* CsKZrS3 (space group C2/c, No. 15), zirconium-site niobium: r²SCAN+rVV10 with HSE06 band edges E(0/+) - E_VBM 1.69 eV, donor ionization energy (0/+) 1.31 eV, acceptor ionization energy (−/0) 2.55 eV, E_CBM - E(−/0) 0.45 eV
* InAsS3 (space group Pnma), As on In's site: r²SCAN+rVV10 with HSE06 band edges (remark: further charges may be stable) number of unpaired electrons per defect of charge +2 0.00, number of unpaired electrons per defect of charge +1 1, number of unpaired electrons per defect of charge 0 0.00
* (0001) SnP2S6 surface (space group R3, No. 146), 3 S termination above P, from the bulk band edges: DFT-HSE06 ionization potential (IP) 6.9 eV
* wollastonite (CaSiO3) (space group P-1), Si vacancy, site 2i at 0.23 0.55 0.32: r²SCAN with HSE06 band edges (remark: further charges may be stable) no-phonon line energy for hole trapping by the defect in charge state -2 3.45 eV, Franck–Condon relaxation energy on hole trapping by the -2 charge state 1.43 eV, avg. phonon energy (h⁺ capture at q = -2) 61 meV, lower bound to the Huang-Rhys S factor for hole capture at a centre in charge state -2 23.5, classical activation barrier to radiationless hole capture at a centre of charge -2 0.72 eV, luminescence band maximum for radiative capture of a hole by the defect with charge -2 2.02 eV
* RbTmP4O12 (space group P21/c, No. 14), oxygen self-interstitial: r²SCAN with HSE06 band edges photoluminescence linewidth at room temperature for recombination of a conduction-band electron with the defect in charge state -1 0.94 eV
* HfTiS6 (space group Pm, No. 6): DFT-HSE06 theoretical monolayer bandgap Eg 1.47 eV
* covellite CuS (space group P63/mmc), Cu and S on each other's sites, charge: 0: DFT-r2SCAN (remark: ends as another defect, in which an exchanged atom lies far from the site that it was given) energy cost of swapping two nearby atoms 2.84 eV
* (10-11) SrAgAs surface (space group P63/mmc, No. 194), a half layer of Sr termination above Ag, from the bulk band edges: DFT-HSE06 ionization potential (IP) 2.5 eV